r2SCAN gives orthorhombic Ba₃InN (Imma, no. 74) a Vzz(N) of -0.03 10²¹ V/m², an EFG asymmetry parameter η at N of 0.59 and an upper NQR transition frequency ν_+ of ¹⁴N of 0.0146 MHz.
r2SCAN+U, for one domain at 0 K predicts that monoclinic Li₄Al₃Cr₃Sb₂O₁₆ (Cm, no. 8) has a magnitude of the longitudinal piezoelectric coefficient d33 along c of 0.6 pC/N.
r2SCAN+rVV10 predicts that kesterite Ag2ZnGeS4 (I-4) has a B0 of 69 GPa.
r2SCAN+rVV10 predicts that hexagonal KZnAs (P6̄m2, no. 187) has a net spin moment of 0.00 μ_B/atom.